{"compound": "PbSb₂O₄", "space_group": "C2/m, #12", "method": "DFT-HSE06", "calculated direct band gap [eV]": 3.37}
{"compound": "CuAuH₂S₂", "space_group": "Cmme, #67", "method": "DFT-HSE06", "calculated direct band gap [eV]": 2.85}
{"compound": "HgHSO₄", "space_group": "P-1, #2", "method": "HSE06+D3", "calculated direct band gap [eV]": 4.76, "theoretical density [g/cm3]": 4.98, "decomposition energy (negative if stable) [meV/atom]": 5}
{"compound": "Cu₄HfS₃", "space_group": "P-43m, #215", "method": "DFT-HSE06", "calculated direct band gap [eV]": 1.49, "theoretical density [g/cm3]": 6.73, "decomposition energy (negative if stable) [meV/atom]": 205}